hafnium zirconium oxide (HfZrO4) (#4), Zr-site Ta, chemically ordered alloy
functional: HSE06 hybrid DFT
shortest Ta–O bond length, q = -3: 2.02 angstrom
Ta dopant offset from the lattice site at q = -3: 0.78 angstrom

orthorhombic PbZrO3, Ta in an interstitial position
functional: r2SCAN meta-GGA
remark: this charge state isn't settled
shortest Ta–O bond length, q = +5: 1.91 angstrom
shortest Ta–O bond length, q = +3: 1.91 angstrom
shortest Ta–O bond length, q = -1: 1.95 angstrom
shortest Ta–O bond length, q = -2: 2.02 angstrom

MgZnO2 (Pmc21), interstitial Ta, an ordered alloy
functional: r2SCAN meta-GGA
remark: this charge state isn't settled
shortest Ta–O bond length, q = +5: 1.99 angstrom
shortest Ta–O bond length, q = +4: 1.99 angstrom
shortest Ta–O bond length, q = +3: 1.83 angstrom
shortest Ta–O bond length, q = +1: 1.95 angstrom